Simulation summary

| formula | space group | theory | computed minimum direct band gap [eV] |
|---|---|---|---|
| MgZn2Se3 | P3m1 | M06-HF | 7.702 |